DFT results

## BaCrNb₄O₈ [P4/m]
DFT (r2SCAN) results
magnetization M: 0.00 Bohr magnetons per atom

## InTi₃N₅ [P2/m]
DFT (r2SCAN) results
magnetization M: 0.00 Bohr magnetons per atom

## YbYI₅ [P3̄]
r2SCAN+rVV10 results
magnetization M: 0.00 Bohr magnetons per atom

## W₆Ge [Pmmm]
DFT (r2SCAN) results
magnetization M: 0.00 Bohr magnetons per atom

## Mg₂P₂O₆·10H₂O [Cm]
r2SCAN+rVV10 results
magnetization M: 0.00 Bohr magnetons per atom

## Lu₃B₅O₁₂ [Pmna]
DFT (r2SCAN) results
magnetization M: 0.00 Bohr magnetons per atom

## Ag₂HfSiO₅ [P4/nmm]
DFT (r2SCAN) results
magnetization M: 0.00 Bohr magnetons per atom

## Mn₅PdPt₄ [P4/m]
DFT (r2SCAN) results
magnetization M: 0.00 Bohr magnetons per atom

## CaVN2 [R-3m]
DFT (r2SCAN) results
magnetization M: 0.00 Bohr magnetons per atom

## Au₂Ga₃Al [P4/nmm]
DFT (r2SCAN) results
magnetization M: 0.00 Bohr magnetons per atom

## VCu2Au [Pbcm]
DFT (r2SCAN) results
magnetization M: 0.00 Bohr magnetons per atom

## Na₄Li₅Cu₅SiTe₉ [C222₁]
HSEsol results
magnetization M: 0.00 Bohr magnetons per atom